First-principles data

Compound; System; Functional; Remark; Result
cubic SrTiO3 (Pm-3m) with H on 4.17% of the O sites (2.1×10²¹ cm⁻³); periodic array of neutral dopants, at the undoped r2SCAN lattice; DFT-r2SCAN; not checked against measurements; "average linear lattice strain if the cell were allowed to relax 0.057 %; dopant lattice expansion coefficient β = (Δa/a)/N 0.27 Å3; calculated band gap change due to dopant-induced lattice strain alone -0.004 eV"
InAlP2 (P-4m2) with Si on 12.5% of the In sites (1.4×10²¹ cm⁻³); ordered alloy, periodic array of neutral dopants, at the undoped r2SCAN lattice; DFT-r2SCAN; "not checked against measurements; rough, as the carriers share unlike valleys"; "average linear lattice strain if the cell were allowed to relax -0.704 %; strain along the c axis if the cell were allowed to relax -0.466 %; lattice strain perpendicular to the c axis upon cell relaxation -0.822 %; dopant lattice expansion coefficient β = (Δa/a)/N -5.17 Å3; calculated band gap change due to dopant-induced lattice strain alone -0.049 eV"